Simulation summary

According to DFT-PBEsol, Mg3Zn5O8 (space group Pm) has an average volume per atom of 11.9 Å³/atom. At the DFT-PBEsol level, MnFeGe4 (space group I422) (-2% biaxial strain in the (100) plane) shows an average volume per atom of 13.5 Å³/atom. According to hybrid DFT (HSE06), MgGe2TeO6 (space group Fm-3m) has a computed energy gap of 3.31 eV. According to DFT-PBE, SrPbTi2O6 (space group I-42m) (remark: doubtful) has an electron effective mass m* of 0.65 m₀.